DFT results

We ran r²SCAN on CoIr₃ (space group Pm3̄m) and found that its density of states at the Fermi level with spin-orbit coupling is 0.93 per eV per atom and its E_coh (SOC) is 5.92 eV atom⁻¹.

When Zr2Rh5Sn (space group Pbam) is calculated with r²SCAN, the density of states at the Fermi level with spin-orbit coupling is 0.44 per eV per atom.

When Fe₄CoIr₅ (space group Pmmm) is calculated with r²SCAN, the density of states at the Fermi level with spin-orbit coupling is 0.48 per eV per atom and the E_coh (SOC) is 5.64 eV atom⁻¹.

We ran r²SCAN on Ba₂SrAu₆ (space group P6/mmm) and found that its density of states at the Fermi level with spin-orbit coupling is 0.32 per eV per atom.